| compound | space group | system | method | strain component in the direction normal to (0001) [%] |
|---|---|---|---|---|
| rhombohedral LaFeO3 | R-3c, no. 167 | -2.4% biaxial strain in the (0001) plane | DFT-r2SCAN | 1.281 |